Computed values

* bare monoclinic HfO2(001), surface Hf atom (bonded to 6 O; 0.9 Å below the adsorbate-free surface's top heavy atom) beside intact adsorbed BCl3, coverage 0.95 per nm²: r2SCAN ΔSCF on r2SCAN+rVV10 geometries (remark: its lab check passed, but had no case like this; the surface is metastable, as it has a lower form; at best metastable, as a reacted form is lower; a bond of the surface opens; less sure for a transition metal in a compound) ΔE_B(Hf 4f7/2) relative to the substrate line -0.02 eV, Hf 4f7/2 initial-state shift vs. the substrate line -0.16 eV, Hf 4f7/2 XPS shift due to final-state effects, measured from the substrate's own peak 0.14 eV